Computed values

* BH2Br + SiH4 → BH3 + SiH3Br (gas-phase ligand exchange): ωB97M-V//ωB97X-D3(BJ) (remark: not checked against measurements) H(TS) − H(separated reactants) at 298 K on the singlet (S = 0) surface 46.8 kJ/mol
* protolysis WO2Cl2 + CH3C(O)OH → WO2(CH3C(O)O)Cl + HCl (gas phase): PBE0-D3(BJ)//ωB97X-D3(BJ) (remark: the same calculation in ωB97M-V missed its lab check on activation energies; a lower saddle may exist) H(TS) − H(separated reactants) at 298 K on the singlet (S = 0) surface 23.4 kJ/mol
* oxidative addition CoH(PF3)3(g) + SiH2Cl2(g) → CoH(SiH2Cl)Cl(PF3)3(g): r²SCAN-D4//ωB97X-D3(BJ) (remark: the same calculation in ωB97M-V missed its lab check on activation energies) H(TS) − H(separated reactants) at 298 K on the singlet (S = 0) surface -27.6 kJ/mol
* RuH(O)F3 + BH3 → RuH2(O)F2 + BH2F (gas-phase ligand exchange): r²SCAN-D4//ωB97X-D3(BJ) (remark: not checked against measurements; a species has a lower, rearranged form) H(TS) − H(separated reactants) at 298 K on the singlet (S = 0) surface -15.8 kJ/mol
* the gas-phase oxidative addition Pt(CH2CHCH2)2 + HBr → PtH(CH2CHCH2)2Br: ωB97M-V//ωB97X-D3(BJ) (remark: this method missed its lab check on activation energies) H(TS) − H(separated reactants) at 298 K on the singlet (S = 0) surface 56.7 kJ/mol
* gas-phase reaction Hf(MeCp)2(CH3)2 + SiF(OH)(OSiH3)2 → Hf(OSiF(OSiH3)2)(MeCp)2(CH3) + CH4, second reactant: a molecular model of a silanol beside a fluoride; surface modeled: silica: PW6B95-D3(BJ)//ωB97X-D3(BJ) (remark: not checked against measurements) H(TS) − H(separated reactants) at 298 K on the singlet (S = 0) surface -9.6 kJ/mol
* reaction of HfF4 with PH3 to form Hf(PH2)F3 and HF in the gas phase: CCSD(T)//ωB97X-D3(BJ) (remark: the same calculation in ωB97M-V missed its lab check on activation energies; the saddle lies below the separated products; its basis overbinds saddles with such heavy atoms, so the barrier is probably too low) H(TS) − H(separated reactants) at 298 K on the singlet (S = 0) surface 140.2 kJ/mol
* the gas-phase ligand exchange SiH2I2 + SiCl(CH3)3 → SiH2ClI + SiI(CH3)3: PW6B95-D3(BJ)//ωB97X-D3(BJ) (remark: not checked against measurements) H(TS) − H(separated reactants) at 298 K on the singlet (S = 0) surface 156.4 kJ/mol
* reaction of SiCl2(CH3)2 with HCl to form SiCl3CH3 and CH4 in the gas phase: ωB97M-V//ωB97X-D3(BJ) (remark: this method missed its lab check on activation energies) H(TS) − H(separated reactants) at 298 K on the singlet (S = 0) surface 184.3 kJ/mol
* the gas-phase protolysis TaHI4 + H2 → TaH2I3 + HI: PBE0-D3(BJ)//ωB97X-D3(BJ) (remark: the same calculation in ωB97M-V missed its lab check on activation energies; the saddle lies below the separated products) H(TS) − H(separated reactants) at 298 K on the singlet (S = 0) surface 120.7 kJ/mol
* gas-phase ligand substitution of IrCl(CO)3 with SiH3N(CH3)2, giving Ir(N(CH3)2)(CO)3 and releasing SiH3Cl: ωB97M-V//ωB97X-D3(BJ) (remark: not checked against measurements; the saddle lies below the separated products) H(TS) − H(separated reactants) at 298 K on the singlet (S = 0) surface 44.2 kJ/mol
* oxidative addition Pt(CH3)2(CO)(g) + SiH2Cl2(g) → Pt(SiH2Cl)(CH3)2Cl(CO)(g): PBE0-D3(BJ)//ωB97X-D3(BJ) (remark: the same calculation in ωB97M-V missed its lab check on activation energies) H(TS) − H(separated reactants) at 298 K on the singlet (S = 0) surface -24.9 kJ/mol
* reaction of Ta(CH3O)(CH3)3Cl with CH3OH to form Ta(CH3O)2(CH3)3 and HCl in the gas phase: PBE0-D3(BJ)//ωB97X-D3(BJ) (remark: the same calculation in ωB97M-V missed its lab check on activation energies) H(TS) − H(separated reactants) at 298 K on the singlet (S = 0) surface 11.3 kJ/mol
* gas-phase silylation reaction VOCl3 + SiH2Cl2 → VO(SiHCl2)Cl2 + HCl: CCSD(T)//ωB97X-D3(BJ) (remark: not checked against measurements; its basis overbinds saddles with such heavy atoms, so the barrier is probably too low) H(TS) − H(separated reactants) at 298 K on the singlet (S = 0) surface 155.7 kJ/mol
* gas-phase abstraction Co(EtCp)2 + CH3 → Co(cyclo[C(CH2CH2)CHCHCHCH])(EtCp) + CH4: PW6B95-D3(BJ)//ωB97X-D3(BJ) (remark: the same calculation in ωB97M-V missed its lab check on activation energies) ΔH‡(298 K) relative to separated reactants on the triplet surface 42.4 kJ/mol
* the gas-phase abstraction Ru(cymene)(chd) + OH → Ru(cyclo[CH2CHCHCHCHCH])(cymene) + H2O, chd: 1,3-cyclohexadiene, cymene: p-cymene: ωB97M-V//ωB97X-D3(BJ) (remark: this method missed its lab check on activation energies) activation enthalpy ΔH‡ at 298 K for the doublet pathway from isolated reactants -10.6 kJ/mol
* oxidative addition RhCl(CO)2(g) + H2S(g) → RhH(SH)Cl(CO)2(g): CCSD(T)//ωB97X-D3(BJ) (remark: the same calculation in ωB97M-V missed its lab check on activation energies; its basis overbinds saddles with such heavy atoms, so the barrier is probably too low) H(TS) − H(separated reactants) at 298 K on the singlet (S = 0) surface -36.8 kJ/mol
* WH3F3 + SiH4 → WH4F2 + SiH3F (gas-phase ligand exchange): r²SCAN-D4//ωB97X-D3(BJ) (remark: not checked against measurements) H(TS) − H(separated reactants) at 298 K on the singlet (S = 0) surface 35.1 kJ/mol
* gas-phase abstraction Ru(MeCp)2 + O → Ru(cyclo[C(CH2)CHCHCHCH])(MeCp) + OH: r²SCAN-D4//ωB97X-D3(BJ) (remark: the same calculation in ωB97M-V missed its lab check on activation energies; a lower saddle may exist) ΔH‡(298 K) relative to separated reactants on the triplet surface -43.3 kJ/mol
* gas-phase reaction Mo(MeCp)(CO)(NO) + Si(NH2)(OSiH3)3 → MoH(NHSi(OSiH3)3)(MeCp)(CO)(NO), second reactant: a molecular model of an amino group on oxide; surface modeled: silicon oxynitride: ωB97M-V//ωB97X-D3(BJ) (remark: not checked against measurements) H(TS) − H(separated reactants) at 298 K on the singlet (S = 0) surface -15.4 kJ/mol
* the gas-phase protolysis WOCl3F + HF → WOCl2F2 + HCl: CCSD(T)//ωB97X-D3(BJ) (remark: the same calculation in ωB97M-V missed its lab check on activation energies; its basis overbinds saddles with such heavy atoms, so the barrier is probably too low) H(TS) − H(separated reactants) at 298 K on the singlet (S = 0) surface 21.4 kJ/mol
* reaction of TaBr4I with HI to form TaBr3I2 and HBr in the gas phase: r²SCAN-D4//ωB97X-D3(BJ) (remark: the same calculation in ωB97M-V missed its lab check on activation energies) H(TS) − H(separated reactants) at 298 K on the singlet (S = 0) surface 13.0 kJ/mol
* the gas-phase ligand exchange GaF3 + SiH(CH3)3 → GaHF2 + SiF(CH3)3: PBE0-D3(BJ)//ωB97X-D3(BJ) (remark: not checked against measurements) H(TS) − H(separated reactants) at 298 K on the singlet (S = 0) surface -23.0 kJ/mol
* reaction of MoCl5 with HBr to form MoBrCl4 and HCl in the gas phase: ωB97M-V//ωB97X-D3(BJ) (remark: this method missed its lab check on activation energies) activation enthalpy ΔH‡ at 298 K for the doublet pathway from isolated reactants 20.4 kJ/mol
* reaction of SiH2F2 with H2 to form SiH3F and HF in the gas phase: CCSD(T)//ωB97X-D3(BJ) (remark: the same calculation in ωB97M-V missed its lab check on activation energies) H(TS) − H(separated reactants) at 298 K on the singlet (S = 0) surface 256.3 kJ/mol
* gas-phase protolysis Cu(P(CH3)3)Cp + HCOOH → Cu(P(CH3)3)(HCOO) + CpH: r²SCAN-D4//ωB97X-D3(BJ) (remark: the same calculation in ωB97M-V missed its lab check on activation energies; the saddle lies below the separated products) H(TS) − H(separated reactants) at 298 K on the singlet (S = 0) surface 0.7 kJ/mol
* reaction of SiBr3NH2 with NH3 to form SiBr2(NH2)2 and HBr in the gas phase: ωB97M-V//ωB97X-D3(BJ) (remark: this method missed its lab check on activation energies) H(TS) − H(separated reactants) at 298 K on the singlet (S = 0) surface 12.9 kJ/mol
* gas-phase abstraction Hf(N(CH3)2)3Cp + H → Hf(CH3NCH2)(N(CH3)2)2Cp + H2: ωB97M-V//ωB97X-D3(BJ) (remark: this method missed its lab check on activation energies) activation enthalpy ΔH‡ at 298 K for the doublet pathway from isolated reactants 6.9 kJ/mol
* oxidative addition IrCl(CO)3(g) + HI(g) → IrHClI(CO)3(g): r²SCAN-D4//ωB97X-D3(BJ) (remark: the same calculation in ωB97M-V missed its lab check on activation energies) H(TS) − H(separated reactants) at 298 K on the singlet (S = 0) surface 6.9 kJ/mol
* the gas-phase protolysis Pt(CH3)2(cod) + (CH3)2NNH2 → Pt(CH3N(CH3)NH)(CH3)(cod) + CH4, cod: 1,5-cyclooctadiene: ωB97M-V//ωB97X-D3(BJ) (remark: this method missed its lab check on activation energies) H(TS) − H(separated reactants) at 298 K on the singlet (S = 0) surface 137.3 kJ/mol
* gas-phase addition WOF4 + SiCl(CH3)3 → W(Si(CH3)3(O))ClF4: PW6B95-D3(BJ)//ωB97X-D3(BJ) (remark: not checked against measurements) H(TS) − H(separated reactants) at 298 K on the singlet (S = 0) surface 74.5 kJ/mol
* gas-phase protolysis TiH(CH3)Cp2 + H2 → TiH2Cp2 + CH4: ωB97M-V//ωB97X-D3(BJ) (remark: this method missed its lab check on activation energies; part of the path wasn't followed, so the barrier may be higher) H(TS) − H(separated reactants) at 298 K on the singlet (S = 0) surface 43.7 kJ/mol